NV defect (q = −1) in (+1.2, +1.2, 0)%-strained diamond with Si in each of three cap positions / r²SCAN hyperfine tensor / dipolar coupling b of ¹³C at C1 28.6 MHz
SV⁰ in 3C-SiC with cap C and side Ge and back Ge at (−2, +2, +2)% strain / r²SCAN hyperfine tensor / dipolar coupling b of ¹³C at C1 19.2 MHz